Computed values

crystal; symmetry; functional; d_NN(Ti–C) [Å]; d_NN(Ti–N) [Å]; d_NN(Ti–O) [Å]
Ti4C2ON; P2/m; r2SCAN meta-GGA; 2.09; 2.15; 2.20